Calculated properties

Calculations on a Ni_Zr× center in ZrNiInSe₃ (Cmcm) (36-atom supercell, referenced to the pure elements) with r2SCAN+rVV10 yield a formation energy E_f of 4.60 eV.
With OFR2, we obtain for a Zn_Al center in LaYPd₄Al₂ (P6̄m2) (1/8 substitution) (remark: doubtful: it includes the strain energy of another functional's geometry) a substitutional energy of 0.60 eV.
With HSE06, we obtain for a (010)-oriented TaV₄Ga₃ surface (Immm) (film 10.3 angstroms in thickness) a theoretical Eg of 0.00 eV.
With HSE06, we obtain for a Nb_Ta center (site 2 of 2) in Ta₃Mo₈ (C2/m) (1/9 substitution) a substitutional energy of 0.19 eV.
Calculations on a Ge_Ga center (8-fold site) in Zr₅Ga₄ (P6₃/mcm) (1/16 substitution) with HSE06 yield a substitutional energy of -0.65 eV.
With PBEsol, we obtain for a Fe_Pt center in K₃PtH₅ (P4/mbm) (1/4 substitution) (remark: doubtful: the cell isn't fully relaxed) a net spin magnetic moment per cell of 2 Bohr magnetons and a maximum local spin moment of 1.976 Bohr magnetons.
Calculations on a (110)-oriented Ti₂MoAu surface (P4/mmm) (film 11.3 angstroms in thickness) with PBEsol yield a N(E) within ~0.2 eV of EF of 0.929 states/eV per atom.
Calculations on TaW3 (Immm) with r2SCAN yield a formation energy per atom of -0.09 eV/atom.